Calculated properties

With DFT (PBEsol), we obtain for substitutional Au on the W site at the 1/2⟨111⟩ 71° mixed dislocation in W (tungsten) (No. 229) (slip vector 1/2⟨111⟩ on (110), line sense along ⟨111⟩, one defect per 8.2 Å of dislocation length) a nearest-neighbor distance of Au at the dislocation core of 2.63 Å, a Loewdin partial charge of the gold atom at the dislocation core of 0.60 e, a distance from the dislocation core center to the most stable site of 2.1 Å and an excess Voronoi volume of its most stable site in the clean dislocation core of 13.0 %.